Calculated properties

According to r2SCAN+rVV10, Ni_6 on Ru(0001)-(2×2)-O (0.25 ML, hcp sites) (lowest form found, unreacted with the surface) (remark: this method missed its lab check; a larger cell may hold a lower, longer shape; rests on an intact structure that is metastable against reacting with the surface; the program warned about an electronic state; the slab's magnetism may be an artefact) has a cluster binding energy per atom vs. separated adatoms on the surface (positive = bound) of 0.65 eV, a dissociation energy for loss of one atom as an isolated adatom of 0.67 eV, an energy per atom relative to the bulk metal of 0.74 eV, a cluster binding energy per atom with respect to atoms in vacuum (> 0 if bound) of 4.11 eV, an energy to split into supported clusters of 4 and 2 atoms of 0.81 eV and an energy to split into supported clusters of 3 and 3 atoms of 0.44 eV.

At the HSE06-D3(BJ)//r2SCAN+rVV10 with a CCSD(T) cluster correction level, the etch step (*O)Si(OH)3 + H2O(g) + H2O(g) → *OH + H2O(g) + Si(OH)4(g) (H2O breaking the last Si-O back bond, with a second H2O as the proton's relay; once the site has reacted with 2 H2O) on amorphous SiO2 with a surface OH density of 4.1 nm⁻² (at the Si that starts bonded to O at 1.61, O at 1.61, O at 1.63 and O at 1.65 Å, whose 1.63 Å bond breaks, 1.45 nm² cell) (remark: not checked against measurements; one patch of a glass that a learned potential made; one site of one small amorphous model; the surface is metastable, as it has a lower form) shows an energy of co-adsorption of both molecules prior to reaction (exothermic negative) of -1.29 eV, an energy of reaction for infinitely separated reactants and products of 0.76 eV, an energy of the adsorbed products relative to the separated reactants of -0.69 eV and a desorption energy E_des of both gas-phase products of 1.46 eV.

At the HSE06-D3(BJ)//r2SCAN+rVV10 level, the reaction SiH3* → SiH2* + H* (decomposition of an adsorbed fragment; the group's H moves to a surface Si atom that is three or more bonds from its site, and its Si atom bonds to a surface Si atom that is two bonds from its site) at the two atoms of one dimer (Ge-SiH3 and Ge-H) on Si(001)-(2×1), bare except at the reaction site (2.36 nm² cell) (remark: not checked against measurements; a bare dimer is flat rather than buckled in some state) shows an E_rxn of -0.59 eV and a ΔEr to the product at the lowest-energy site found of -0.87 eV.

At the r2SCAN+rVV10 level, a 2-atom Ir cluster on β-Si3N4(0001) with 6.0 Si-H and 6.0 NH per nm² (lowest form found, including any reaction with the surface) (remark: this method missed its lab check; it reacts with the surface, and a lower structure may well be missing) shows a cluster binding energy per atom vs. separated adatoms on the surface (positive = bound) of 1.01 eV, an energy per atom relative to the bulk metal of 2.49 eV and a cluster binding energy per atom with respect to atoms in vacuum (> 0 if bound) of 5.09 eV.

At the LAK on r2SCAN geometries level, an O atom (bonded to 1 In, 1 Ga and 1 Zn; 2.77 Å from the defect) at an O vacancy holding one H (charge -1; as H on metal; the missing O was bonded to 3 In and 1 Zn; nearest metals Zn at 1.6 Å, In at 1.9 Å, In at 2.4 Å, In at 2.4 Å and Ga at 3.5 Å) in a-InGaZnO4 (remark: such values missed their lab check; a learned potential made the glass; metals trap two of the electrons, and in HSE06 such forms are almost never as stable as charge +1) shows a ¹⁷O C_Q of 4.92 MHz.

According to ωB97M-V/SMD//B3LYP-D4 with no outer waters, the aqueous [Ru(C4H4O6)(H2O)4]⁺ ion (octahedral, doublet, ligand bound by 1 alcohol O and 1 carboxyl O, protonated at alcohol O and carboxyl O; ligand, in any protonation state: L-tartrate) has a net atomic charge of ruthenium from intrinsic atomic orbitals of 1.33 e, an intrinsic atomic orbital charge on the L-tartrate ligand of -1.08 e, a mean net charge per inner-sphere water molecule in the intrinsic atomic orbital basis of 0.19 e, an IAO charge on the most positive H of 0.448 e and an integrated spin density on Ru of 0.85.

At the LAK + Boltzmann transport with a constant mean free path level, Pd5GaAs (P4/mmm) (r2SCAN structure) (remark: the same calculation in r2SCAN missed its lab check) shows a 295 K Hall concentration (unsigned, from the mean Hall coefficient) of 2.02 ×10²² cm⁻³ and a μH/λ at 295 K (mean free path λ in nm) of 0.900 cm²/Vs.

At the RPBE on rescaled r2SCAN geometries level, an unsupported 0.84-nm-thick nanosheet with (001) faces, made of nickel monosilicide (Pnma) (12 atomic layers, both faces Si-terminated and cut 0.59 Å above the next Ni layer, with 5.9 N atoms/nm² adsorbed in an ordered layer on the top face, 300 K, current along [010]) (remark: not checked against measurements) shows a Sharvin conductance per unit width of 7.01 G₀/nm, a G_ballistic/A of 0.640 ×10¹⁵ S/m², a ratio of ballistic conductance per cross-sectional area to that of the bulk of 1.14 and a CRTA conductivity divided by the bulk value at identical τ of 0.842.

According to ωB97M-V//r2SCAN+rVV10, the reaction O-H* + Hf(MeCp)2Me(OMe) → O-Hf(MeCp)2Me* + MeOH (Hf(MeCp)2Me(OMe) = methoxo(methyl)bis(methylcyclopentadienyl)hafnium) on amorphous Ta2O5 with 4.7 OH/nm² (1.27 nm² cell) (remark: not checked against measurements; one patch of a glass that a learned potential made; the slab has a lower form) has an energy of the adsorbed products relative to the separated reactants of -1.52 eV, a reaction energy including product desorption, relative to the separated reactants of -1.34 eV and an E_des of the gaseous product of 0.18 eV.

At the r2SCAN+rVV10 level, tetragonal-phase (P4mm) PbTiO3(001) with RuO2-terminated SrRuO3(001) top and bottom contacts shorted together (17 cation planes thick, ending in PbO, at -3% biaxial strain, cubic perovskite SrRuO3 strained to fit the film, abrupt single-domain model) (remark: the same calculation in HSE06 missed its lab check; sensitive to spin; carriers spilled into the film in r2SCAN+rVV10, so barriers and fields reflect a pinned band edge, not the interface) shows an electron Schottky barrier height with polarization pointing away from the interface of 1.75 eV, an n-type Schottky barrier with polarisation pointing towards the interface of -0.27 eV, a p-type Schottky barrier with polarisation pointing away from the interface of 0.31 eV and a Φp (P pointing toward the interface) of 2.33 eV.

At the r2SCAN+rVV10 level, the band of the skeletal bend at Si bonded to two C, N and O (the lower in wavenumber of 2 such; 2 modes per cell) at the reacting site after the step O-H* + SiMe2(NMe2)2 → O-SiMe2(NMe2)* + HNMe2 on hydroxylated monoclinic HfO2(-111), with 2.3 terminal OH and 2.3 bridging OH per nm² (1.3 nm² cell) (remark: not checked against measurements; the product may have lower forms; less sure, as it couples to atoms that were held) shows an infrared band strength per cell for out-of-plane polarisation of 1.6 km/mol.

At the r2SCAN-D4/SMD//B3LYP-D4 level, HF2⁻ attack on Si(OH)3-H in water leading to Si–H cleavage (3 further explicit waters, etchant at 1 mol/L, associative path) (remark: this method missed its lab check; the change with temperature is unreliable) shows a lg(k/s⁻¹) per bond from Eyring theory at 80 °C and c(etchant) = 1 mol/L of 5.9.

According to r2SCAN+rVV10 on rev-vdW-DF2 geometries, an ordered monolayer of the carboxylic acid C9H18O2 (R-COOH → RCOO* + ½ H2, R = octyl) on clean Cu(100) single-crystal surface (remark: not checked against measurements; a small difference, which magnifies errors) has a ΔE per added molecule (3.94 → 4.51 molecules/nm², ΔE < 0 favorable) of -1.6 eV and a ΔE per added molecule (4.51 → 5.26 molecules/nm², ΔE < 0 favorable) of -1.8 eV.

According to RPBE-D3//r2SCAN+rVV10, SiH4 on the GaN(0001) surface with three F atoms per four top-layer Ga (coverage 0.95 per nm², reacted: split into SiH3 (on F) and H (on Ga), 1 Si-H bond opened) (remark: not checked against measurements; the slab has an unscreened polarization field; other products may be lower) has a reaction energy for chemisorption from the gas, with reaction at the surface (negative = exothermic) of -1.17 eV.

At the r2SCAN+rVV10 level, HNEtMe adsorbed on TiN(111), with a full layer of NH in the places of the next N (coverage 1.08 per nm², intact) (remark: an idealized termination) shows a shortest intermolecular-type (nonbonded) H···H distance, adsorbed species to surface of 2.00 Å.

At the r2SCAN level, an In atom (with a share of the trapped electrons; neighbours O at 2.13, 2.17 and 2.25 Å; nearest metal Zn at 2.64 Å; 1.4 Å from the defect) at an O vacancy (charge 0; the missing O was bonded to 2 In and 2 Zn; nearest metals In at 1.4 Å, Zn at 2.2 Å, Zn at 2.6 Å, Zn at 2.6 Å and In at 2.7 Å) in non-crystalline In–Ga–Zn oxide with [In]:[Ga]:[Zn] = 5:1:6 (remark: a learned potential made the glass) shows an increase in s-electron count within the atomic sphere relative to the same atom without the defect of 0.19.